formula, system, theory, remark, share of the named motion in the band [%]
bare (0001)-oriented β-Si₃N₄ surface, "band of the rock of CH3 bonded to Si (the 2nd highest in wavenumber of 3 such; 3 modes per cell) at the reacting site after the step SiMe3(NMe2) → SiMe3* + NMe2*, in-plane cell area of 1.5 nm²", r²SCAN+rVV10, the product may have lower forms, 48
Ru(0001) covered by a quarter monolayer of hcp-hollow O in a (2×2) structure, "band of the rock of CH3 bonded to Pt (mixed with the bend of CH bonded to two C and Pt; 5 modes per cell) at the reacting site after the step Pt(MeCp)Me3 → Pt(MeCp)Me2* + Me*, in-plane cell area of 1.0 nm²", r²SCAN+rVV10, the product may have lower forms, 68
bare rutile SnO2(110), "band of the Sn-O stretch of O bonded to Mo and two Sn (3 modes per cell) at the reacting site after the step MoO2Cl2 → MoO2Cl* + Cl*, 1.3 nm² cell", r²SCAN+rVV10, "the product may have lower forms; less sure, as it couples to atoms that were held", 40
amorphous SiO₂ surface carrying 4.1 × 10¹⁴ OH/cm², "band of the bend of CH bonded to two C and Ru (the 3rd highest in wavenumber of 3 such; 5 modes per cell) at the reacting site before the step O-H* + O-Ru(EtCp)* → (O)2Ru* + EtCpH (earlier: Ru(EtCp)(dmpd) binds at O-H and loses dmpd as Hdmpd; dmpd = 2,4-dimethylpentadienyl), in-plane cell area of 1.5 nm²", r²SCAN+rVV10, "one small patch, and a learned potential made the glass", 74
pristine Ge(100) in the p(2×2) asymmetric-dimer structure, "band of the skeletal bend at N bonded to two C and Ge (mixed with the Ge-N stretch of N bonded to two C and Ge; motion of the slab's own bonds; one mode per cell) at the reacting site after the step SiMe3(NMe2) → SiMe3* + NMe2*, in-plane cell area of 1.3 nm²", r²SCAN+rVV10, the product may have lower forms, 35
amorphous HfO₂ surface carrying 6.7 × 10¹⁴ OH/cm², "band of the Hf-O stretch of OH bonded to two Hf (mixed with the Hf-Cl stretch of Cl bonded to Hf; the lower in wavenumber of 2 such; one mode per cell) at the reacting site after the step O-HfCl3* + H2O → O-HfCl2(OH)* + HCl (earlier: HfCl4 binds at O-H and loses Cl as HCl), in-plane cell area of 1.2 nm²", r²SCAN+rVV10, "one small patch, and a learned potential made the glass; the product may have lower forms; less sure, as it couples to atoms that were held", 60
clean Mo(110) surface, "band of the rock of CH3 bonded to Al (mixed with the rock of CH3 bonded to Al and Mo; the higher in wavenumber of 2 such; one mode per cell) at the reacting site after the step AlHMe2 → AlMe2* + H*, in-plane cell area of 1.1 nm²", r²SCAN+rVV10, the product may have lower forms, 65
bare Rh(111), "band of the skeletal bend at Mo bonded to five F and three Rh (mixed with the skeletal bend at Rh bonded to F and 9 Rh; skeletal bend at Rh bonded to F, Mo and 9 Rh; the lower in wavenumber of 2 such; one mode per cell) at the reacting site after the step MoF6 → MoF5* + F*, 1.0 nm² cell", r²SCAN+rVV10, the product may have lower forms, 56